DFT results

Cu₆I₅Cl in No. 156 by r2SCAN+rVV10 → mean Bader basin volume (Cu) 14.2 Å³, mean Bader basin volume (I) 37.3 Å³, mean Bader basin volume (Cl) 27.7 Å³
La₂NiPN in No. 11 by r²SCAN → mean Bader basin volume (La) 21.2 Å³, mean Bader basin volume (Ni) 14.2 Å³, mean Bader basin volume (P) 26.3 Å³, mean Bader basin volume (N) 14.6 Å³